First-principles data

With r2SCAN, we obtain for Mn2AlSi (I4/mmm) (ferromagnetic configuration) a formation energy from the elements of -0.30 eV/atom.